Calculated properties

compound & symmetry & method & result \\
\hline
YNiRuB2 & I-4m2 & r²SCAN & Fermi-level DOS projected onto Y 4d orbitals (per eV per Y atom) 0.47; Fermi-level DOS projected onto Ni 3d orbitals (per eV per Ni atom) 0.15; Fermi-level DOS projected onto Ru 4d orbitals (per eV per Ru atom) 0.41; Fermi-level DOS projected onto B 2p orbitals (per eV per B atom) 0.17 \\
Ba$_{2}$InZrTe$_{5}$ & Cmc2$_{1}$ & r2SCAN+rVV10 & Fermi-level DOS projected onto Ba 5d orbitals (per eV per Ba atom) 0.048; Fermi-level DOS projected onto In 5s orbitals (per eV per In atom) 0.15; Fermi-level DOS projected onto In 5p orbitals (per eV per In atom) 0.034; Fermi-level DOS projected onto Zr 4d orbitals (per eV per Zr atom) 1.18; Fermi-level DOS projected onto Te 5s orbitals (per eV per Te atom) 0.005; Fermi-level DOS projected onto Te 5p orbitals (per eV per Te atom) 0.071 \\
Hf$_{2}$PtAs & P2$_{1}$/m & r²SCAN & Fermi-level DOS projected onto Hf 5d orbitals (per eV per Hf atom) 0.56; Fermi-level DOS projected onto Pt 5d orbitals (per eV per Pt atom) 0.17; Fermi-level DOS projected onto As 4s orbitals (per eV per As atom) 0.011; Fermi-level DOS projected onto As 4p orbitals (per eV per As atom) 0.077 \\
Nb$_{2}$Ni$_{2}$Al & Cmmm & r²SCAN & Fermi-level DOS projected onto Nb 4d orbitals (per eV per Nb atom) 0.81; Fermi-level DOS projected onto Ni 3d orbitals (per eV per Ni atom) 0.46; Fermi-level DOS projected onto Al 3p orbitals (per eV per Al atom) 0.20 \\
Ca$_{2}$PdAu$_{3}$Al$_{4}$ & P-4m2 & r²SCAN & Fermi-level DOS projected onto Ca 3d orbitals (per eV per Ca atom) 0.50; Fermi-level DOS projected onto Pd 4d orbitals (per eV per Pd atom) 0.21; Fermi-level DOS projected onto Au 5d orbitals (per eV per Au atom) 0.098; Fermi-level DOS projected onto Al 3p orbitals (per eV per Al atom) 0.55 \\
AcNiSbH & P3m1 & r²SCAN & Fermi-level DOS projected onto Ac 6d orbitals (per eV per Ac atom) 0.40; Fermi-level DOS projected onto Ac 5f orbitals (per eV per Ac atom) 0.10; Fermi-level DOS projected onto Ni 3d orbitals (per eV per Ni atom) 0.80; Fermi-level DOS projected onto Sb 5s orbitals (per eV per Sb atom) 0.005; Fermi-level DOS projected onto Sb 5p orbitals (per eV per Sb atom) 0.34; Fermi-level DOS projected onto H 1s orbitals (per eV per H atom) 0.072 \\
Y$_{3}$Au$_{2}$Ga & P4/mmm & r²SCAN & Fermi-level DOS projected onto Y 4d orbitals (per eV per Y atom) 0.69; Fermi-level DOS projected onto Au 5d orbitals (per eV per Au atom) 0.078; Fermi-level DOS projected onto Ga 4s orbitals (per eV per Ga atom) 0.041; Fermi-level DOS projected onto Ga 4p orbitals (per eV per Ga atom) 0.28 \\
Ca3Zn2Ge2 & C2/m & r²SCAN & Fermi-level DOS projected onto Ca 3d orbitals (per eV per Ca atom) 0.32; Fermi-level DOS projected onto Zn 3d orbitals (per eV per Zn atom) 0.006; Fermi-level DOS projected onto Ge 4s orbitals (per eV per Ge atom) 0.034; Fermi-level DOS projected onto Ge 4p orbitals (per eV per Ge atom) 0.37 \\
Mn$_{3}$CrS$_{8}$ & R-3m & r2SCAN+rVV10 & Fermi-level DOS projected onto Mn 3d orbitals (per eV per Mn atom) 0.063; Fermi-level DOS projected onto Cr 3d orbitals (per eV per Cr atom) 0.45; Fermi-level DOS projected onto S 3p orbitals (per eV per S atom) 0.28 \\
LaYNi & P2$_{1}$/m & r²SCAN & Fermi-level DOS projected onto La 5d orbitals (per eV per La atom) 0.85; Fermi-level DOS projected onto La 4f orbitals (per eV per La atom) 0.12; Fermi-level DOS projected onto Y 4d orbitals (per eV per Y atom) 0.86; Fermi-level DOS projected onto Ni 3d orbitals (per eV per Ni atom) 0.21 \\
MnPd$_{2}$Pt$_{5}$ & I4/mmm & r²SCAN & Fermi-level DOS projected onto Mn 3d orbitals (per eV per Mn atom) 0.18; Fermi-level DOS projected onto Pd 4d orbitals (per eV per Pd atom) 0.86; Fermi-level DOS projected onto Pt 5d orbitals (per eV per Pt atom) 0.89 \\
WRu$_{4}$Al$_{3}$ & I4/mmm & r²SCAN & Fermi-level DOS projected onto W 5d orbitals (per eV per W atom) 0.27; Fermi-level DOS projected onto Ru 4d orbitals (per eV per Ru atom) 0.34; Fermi-level DOS projected onto Al 3p orbitals (per eV per Al atom) 0.088 \\
Ru2Rh & C2/m & r²SCAN & Fermi-level DOS projected onto Ru 4d orbitals (per eV per Ru atom) 0.87; Fermi-level DOS projected onto Rh 4d orbitals (per eV per Rh atom) 0.88 \\
Ag3TiBr2F6 & C2/m & r²SCAN & Fermi-level DOS projected onto Ag 4d orbitals (per eV per Ag atom) 0.74; Fermi-level DOS projected onto Ti 3d orbitals (per eV per Ti atom) 0.045; Fermi-level DOS projected onto Br 4p orbitals (per eV per Br atom) 1.01; Fermi-level DOS projected onto F 2p orbitals (per eV per F atom) 0.059 \\
Ni5Al6 & Immm & r²SCAN & Fermi-level DOS projected onto Ni 3d orbitals (per eV per Ni atom) 0.48; Fermi-level DOS projected onto Al 3p orbitals (per eV per Al atom) 0.26 \\
NbCo$_{4}$Zn & F-43m & r²SCAN & Fermi-level DOS projected onto Nb 4d orbitals (per eV per Nb atom) 0.96; Fermi-level DOS projected onto Co 3d orbitals (per eV per Co atom) 1.28; Fermi-level DOS projected onto Zn 3d orbitals (per eV per Zn atom) 0.016 \\
Ti4AgGa5 & P4/mmm & r²SCAN & Fermi-level DOS projected onto Ti 3d orbitals (per eV per Ti atom) 1.04; Fermi-level DOS projected onto Ag 4d orbitals (per eV per Ag atom) 0.044; Fermi-level DOS projected onto Ga 4s orbitals (per eV per Ga atom) 0.025; Fermi-level DOS projected onto Ga 4p orbitals (per eV per Ga atom) 0.17 \\
YMn6AlGe5 & P-6m2 & r²SCAN & Fermi-level DOS projected onto Y 4d orbitals (per eV per Y atom) 0.51; Fermi-level DOS projected onto Mn 3d orbitals (per eV per Mn atom) 0.66; Fermi-level DOS projected onto Al 3p orbitals (per eV per Al atom) 0.14; Fermi-level DOS projected onto Ge 4s orbitals (per eV per Ge atom) 0.022; Fermi-level DOS projected onto Ge 4p orbitals (per eV per Ge atom) 0.21 \\
Ba$_{2}$Au$_{6}$Ga & P-3m1 & r²SCAN & Fermi-level DOS projected onto Ba 5d orbitals (per eV per Ba atom) 0.35; Fermi-level DOS projected onto Au 5d orbitals (per eV per Au atom) 0.070; Fermi-level DOS projected onto Ga 4s orbitals (per eV per Ga atom) 0.12; Fermi-level DOS projected onto Ga 4p orbitals (per eV per Ga atom) 0.43 \\
LaPtAl$_{11}$ & C2/m & r²SCAN & Fermi-level DOS projected onto La 5d orbitals (per eV per La atom) 0.67; Fermi-level DOS projected onto La 4f orbitals (per eV per La atom) 0.18; Fermi-level DOS projected onto Pt 5d orbitals (per eV per Pt atom) 0.22; Fermi-level DOS projected onto Al 3p orbitals (per eV per Al atom) 0.24 \\
Dy5Ge3B & P63/mcm & r²SCAN & Fermi-level DOS projected onto Dy 5d orbitals (per eV per Dy atom) 0.84; Fermi-level DOS projected onto Ge 4s orbitals (per eV per Ge atom) 0.011; Fermi-level DOS projected onto Ge 4p orbitals (per eV per Ge atom) 0.43; Fermi-level DOS projected onto B 2p orbitals (per eV per B atom) 1.13 \\
La2C2Se & C2/c & r²SCAN & Fermi-level DOS projected onto La 5d orbitals (per eV per La atom) 0.36; Fermi-level DOS projected onto La 4f orbitals (per eV per La atom) 0.081; Fermi-level DOS projected onto C 2p orbitals (per eV per C atom) 0.20; Fermi-level DOS projected onto Se 4p orbitals (per eV per Se atom) 0.050 \\
CoPaON & P4/mmm & r²SCAN & Fermi-level DOS projected onto Co 3d orbitals (per eV per Co atom) 0.16; Fermi-level DOS projected onto Pa 6d orbitals (per eV per Pa atom) 0.25; Fermi-level DOS projected onto Pa 5f orbitals (per eV per Pa atom) 1.60; Fermi-level DOS projected onto O 2p orbitals (per eV per O atom) 0.022; Fermi-level DOS projected onto N 2p orbitals (per eV per N atom) 0.013 \\
YCo$_{3}$Ga$_{2}$ & P-62m & r²SCAN & Fermi-level DOS projected onto Y 4d orbitals (per eV per Y atom) 0.37; Fermi-level DOS projected onto Co 3d orbitals (per eV per Co atom) 0.72; Fermi-level DOS projected onto Ga 4s orbitals (per eV per Ga atom) 0.031; Fermi-level DOS projected onto Ga 4p orbitals (per eV per Ga atom) 0.30 \\